SiC in P3m1, Cu substituting for Si (site 5 of 5), 1 in 35 by LDA -> total magnetic moment per cell 2.999 μ_B, maximum atom-resolved spin moment 0.614 μ_B
ReSTe in F-43m, Sn substituting for Re, 1 in 16 by rev-vdW-DF2 (remark: doubtful: the moment doesn't fit the electron count, so bands are partly filled on this k-mesh) -> total magnetic moment per cell 1.749 μ_B, maximum atom-resolved spin moment 0.441 μ_B
trigonal Cs2LiIrBr6 in P-3m1, #164, tellurium-on-bromine substitution (Te_{Br}), 1 out of 18 by PBEsol+SOC (remark: doubtful: the moment doesn't fit the electron count, so bands are partly filled on this k-mesh) -> total magnetic moment per cell 0.565 μ_B, maximum atom-resolved spin moment 0.144 μ_B, maximum on-site orbital magnetic moment (absolute value) 0.128 μ_B
SiO2 in P6322, Be substituting for Si, 1 in 12 by PBEsol -> total magnetic moment per cell 2 μ_B
delafossite AgInO2 in R-3m, #166, chromium-on-silver substitution (Cr_{Ag}), doped with 14.3% chromium by SOGGA (remark: doubtful: the moment doesn't fit the electron count, so bands are partly filled on this k-mesh) -> total magnetic moment per cell 4.888 μ_B, maximum atom-resolved spin moment 3.824 μ_B
trigonal Ti3Cr3CN5 in P3m1, #156, boron-on-nitrogen substitution (B_{N}) (site 1 of 5), 1 out of 20 by r2SCAN+rVV10 (remark: not the ground state; doubtful) -> total magnetic moment per cell 32.08 μ_B
CaIn2TiO6 in R3, neutral Ca interstitial, 40-atom cell by PBEsol (remark: doubtful: the moment doesn't fit the electron count, so bands are partly filled on this k-mesh) -> total magnetic moment per cell 1.481 μ_B, maximum atom-resolved spin moment 0.452 μ_B
stannite Cu2HgSnTe4, chromium-on-tin substitution (Cr_{Sn}), 1 out of 4 by r²SCAN (remark: doubtful: the moment doesn't fit the electron count, so bands are partly filled on this k-mesh) -> total magnetic moment per cell 2.202 μ_B, maximum atom-resolved spin moment 3.367 μ_B
monoclinic CuAuF5 in C2/c, #15, lithium-on-copper substitution (Li_{Cu}), 1 out of 4 by rVV10 (remark: doubtful) -> total magnetic moment per cell 2 μ_B
hexagonal Al3AsSb2 in P6_3mc, #186, neutral interstitial antimony (Sb_{i}), supercell size: 48 atoms by TASK (remark: doubtful: the moment doesn't fit the electron count, so bands are partly filled on this k-mesh) -> total magnetic moment per cell 0.850 μ_B, maximum atom-resolved spin moment 0.060 μ_B
cubic ordered Mg0.75Cd0.25Se in P-43m, #215, neutral cadmium vacancy (V_{Cd}), supercell size: 32 atoms by PBEsol -> total magnetic moment per cell 2 μ_B, maximum atom-resolved spin moment 0.259 μ_B
tetragonal Cs4RuO4 in I4/m, #87, sulfur-on-oxygen substitution (S_{O}), 1 out of 16 by r²SCAN (remark: not the ground state) -> total magnetic moment per cell 8 μ_B, maximum atom-resolved spin moment 1.159 μ_B
orthorhombic Mo2VReTe8 in Imm2, #44, neutral rhenium-on-molybdenum antisite defect (Re_{Mo}), supercell size: 24 atoms by LDA (remark: doubtful) -> total magnetic moment per cell 0.001 μ_B, maximum atom-resolved spin moment 0.000 μ_B
MnGa2O4 in I-4, Fe substituting for Mn, 1 in 5 by r2SCAN+rVV10 -> total magnetic moment per cell 24.07 μ_B, maximum atom-resolved spin moment 4.225 μ_B
orthorhombic MgSO4 in Pmn2_1, #31, silver-on-magnesium substitution (Ag_{Mg}), 1 out of 4 by PBEsol (remark: doubtful) -> total magnetic moment per cell 0.500 μ_B, maximum atom-resolved spin moment 0.237 μ_B
tetragonal MnFe2Al in I4/mmm, #139, chromium-on-iron substitution (Cr_{Fe}), 1 out of 16 by LDA (remark: doubtful: the moment doesn't fit the electron count, so bands are partly filled on this k-mesh) -> total magnetic moment per cell 1.768 μ_B, maximum atom-resolved spin moment 1.990 μ_B
wurtzite MgTe in P63mc, Cl substituting for Te, 1 in 18 by r²SCAN (remark: doubtful: the moment doesn't fit the electron count, so bands are partly filled on this k-mesh) -> total magnetic moment per cell 0.742 μ_B, maximum atom-resolved spin moment 0.022 μ_B
monoclinic MgZrSi2O7 in C2, #5, neutral interstitial copper atom (Cu_{i}), supercell size: 33 atoms by MS2 -> total magnetic moment per cell 1 μ_B, maximum atom-resolved spin moment 0.645 μ_B
monoclinic Hf2Zr2VS10 in C2/m, #12, titanium-on-zirconium substitution (Ti_{Zr}), 1 out of 4 by r2SCAN+D3(BJ) -> total magnetic moment per cell 2 μ_B, maximum atom-resolved spin moment 1.092 μ_B
hexagonal WMo3S6Te2 in P-6m2, #187, neutral sulfur vacancy (V_{S}) (site 1 of 3), supercell size: 36 atoms by rVV10 (remark: doubtful) -> total magnetic moment per cell 0.189 μ_B, maximum atom-resolved spin moment 0.045 μ_B
monoclinic Cs2Cd2OSe2 in C2/m, #12, phosphorus-on-selenium substitution (P_{Se}), 1 out of 8 by LDA -> total magnetic moment per cell 1 μ_B, maximum atom-resolved spin moment 0.492 μ_B
orthorhombic Na2FeBr4 in Cmmm, #65, chlorine-on-bromine substitution (Cl_{Br}) (5-fold site), doped with 6.25% chlorine by TASK -> total magnetic moment per cell 16 μ_B, maximum atom-resolved spin moment 3.697 μ_B
orthorhombic Hf3N2O3 in Cmc2_1, #36, carbon-on-nitrogen substitution (C_{N}) (3-fold site), 1 out of 8 by PBEsol -> total magnetic moment per cell 1 μ_B, maximum atom-resolved spin moment 0.453 μ_B
rhombohedral Al7P3As4 in R3m, #160, neutral aluminum vacancy (V_{Al}) (site 5 of 7), supercell size: 42 atoms by rev-vdW-DF2 (remark: doubtful: the moment doesn't fit the electron count, so bands are partly filled on this k-mesh) -> total magnetic moment per cell 1.512 μ_B, maximum atom-resolved spin moment 0.224 μ_B
orthorhombic WMoS3Se in Imm2, #44, neutral molybdenum vacancy (V_{Mo}) (site 2 of 2), supercell size: 24 atoms by rVV10 -> total magnetic moment per cell 1.969 μ_B, maximum atom-resolved spin moment 0.237 μ_B
rhombohedral InGa4Al2As7 in R3m, #160, neutral gallium vacancy (V_{Ga}) (site 3 of 4), supercell size: 42 atoms by r2SCAN+D3(BJ)-ATM (remark: doubtful) -> total magnetic moment per cell 0.250 μ_B, maximum atom-resolved spin moment 0.053 μ_B
orthorhombic Cs2RbOCl in Cmcm, #63, fluorine-on-oxygen substitution (F_{O}), 1 out of 6 by PBEsol (remark: doubtful: the moment doesn't fit the electron count, so bands are partly filled on this k-mesh) -> total magnetic moment per cell 0.750 μ_B, maximum atom-resolved spin moment 0.007 μ_B
orthorhombic MgZrTiO5 in Cmc2_1, #36, niobium-on-titanium substitution (Nb_{Ti}), 1 out of 6 by r2SCAN+D3(BJ)-ATM (remark: doubtful) -> total magnetic moment per cell 1 μ_B
monoclinic Cd5ZnS4Se2 in Cm, #8, neutral cadmium vacancy (V_{Cd}) (site 2 of 5), supercell size: 24 atoms by PBEsol (remark: doubtful: the moment doesn't fit the electron count, so bands are partly filled on this k-mesh) -> total magnetic moment per cell 0.726 μ_B, maximum atom-resolved spin moment 0.146 μ_B
wurtzite-stannite MgCu2SiS4, antimony-on-magnesium substitution (Sb_{Mg}), 1 out of 4 by PBEsol -> total magnetic moment per cell 1 μ_B, maximum atom-resolved spin moment 0.299 μ_B
MoSSe, P substituting for Se in a sheet, 1 in 12 by PBEsol -> total magnetic moment per cell 1 μ_B, maximum atom-resolved spin moment 0.248 μ_B
MgV2O4 in I41/amd, Cd substituting for V, 1 in 8 by HISS -> total magnetic moment per cell 1 μ_B, maximum atom-resolved spin moment 1.673 μ_B